Computed values

The (11-20) surface of Co3Pd2Ni3 (R3m) (5.1 Å film) was studied in PET-OMat-S (machine-learned potential), where its specific surface energy equals 1.94 J m⁻². Ge on the Sb site (site 3 of 3) in Sb2Se (P-3m1) (1 of 24 replaced) was studied in PET-MAD-S 1.6+D3(BJ) (machine-learned potential), where its substitution energy equals 0.33 eV.